DFT results

C in R-3m, +2.4% biaxial strain in the (0001) plane; rev-vdW-DF2; energy difference ΔE with respect to the unstrained lattice: 35.23 meV atom⁻¹; direction-averaged in-plane stress σ_ip (positive for tension): 25.92 GPa